{"formula": "c-indium sesquioxide", "case": "titanium–zinc defect pair (Ti_In–Zn_In)", "xc": "HSE06", "remark": "shallow levels aren't counted", "minimum stable charge [e]": 0}
{"formula": "B11 ZrAg", "sg": "P4/nmm", "case": "(100) surface, ending in half a plane of ZrAg over ZrAg", "xc": "r²SCAN", "out-of-plane displacement of outer zirconium atoms (positive away from the slab centre) [Å]": -0.22, "out-of-plane displacement of outer silver atoms (positive away from the slab centre) [Å]": -0.09}
{"formula": "defect chalcopyrite zinc gallium telluride", "sg": "No. 82", "case": "(100) face, outermost layer 2 Te, subsurface ZnGa2", "xc": "r2SCAN+rVV10", "occupied surface-state energy relative to the VBM [eV]": 0.31, "isotropic part of the surface stress tensor (positive for tension) [N/m]": 0.1}
{"formula": "monoclinic TlSbP2S6", "sg": "No. 4", "case": "phosphorus vacancy (V_P), Wyckoff site 2a, (x, y, z) = (0.19, 0.29, 0.33), atomic chemical potentials minimizing the defect formation energy", "xc": "r2SCAN+rVV10 with HSE06 band edges", "remark": "further charges may be stable; From another starting structure this defect rearranged the whole cell, so a lower form exists, its energies are upper limits, and its levels may be wrong", "defect formation energy at the valence band maximum (q = +1) [eV]": 0.16, "defect formation energy at the valence band maximum (q = -1) [eV]": 2.31, "defect formation energy at the valence band maximum (q = -3) [eV]": 5.37}
{"formula": "monoclinic ZnFe2(SeO3)4", "sg": "No. 7", "xc": "r2SCAN+U", "computed direct band gap [eV]": 2.54}
{"formula": "trigonal calcium carbonate", "sg": "No. 150", "case": "(10-12) face, outermost layer O, subsurface CaCO", "xc": "r²SCAN", "surface formation energy [J/m2]": 0.5, "measured": "CaCO3 (R-3c): surface energy = 0.23 J/m² (experimental)"}
{"formula": "LN-type zinc tin trioxide", "case": "oxygen vacancy (V_O)", "xc": "DD-RSH-CAM", "remark": "further charges may be stable", "transition level ε(2+/0) measured from the VBM [eV]": 3.51, "transition level ε(2+/0) measured down from the CBM [eV]": 0.86}
{"formula": "wurtzite cadmium(II) sulfide", "sg": "No. 186", "case": "cadmium interstitial (Cd_i)", "xc": "HSE06", "remark": "further charges may be stable", "PL FWHM (300 K, hole capture, initial charge +1) [eV]": 0.41}